When Ba2Pb2Cu2TaO8Cl [P4/mmm] is calculated with r²SCAN, the atomic volume is 15.4 Å^3/atom.
When RaGa2As2O7 [R32] is calculated with r²SCAN, the electric field gradient Vzz at As is -25.7 ×10²¹ V/m², the electric field gradient asymmetry η at the arsenic nucleus is 0.00, the As quadrupolar coupling constant CQ (absolute value) is 194 MHz and the highest As NQR frequency is 96.8 MHz.
We ran r2SCAN+rVV10 on RbBiSnS3 [P2_1/m] and found that its atomic volume is 29.3 Å^3/atom.
When Nb4BC2 [Cmcm] is calculated with r²SCAN, the distance between the nearest niobium and carbon atoms is 2.14 Å and the distance between the nearest niobium and boron atoms is 2.28 Å.